Computed values

cubic MnIrCoSn [F4̄3m, #216] by r2SCAN => volume 14.6 Å³ per atom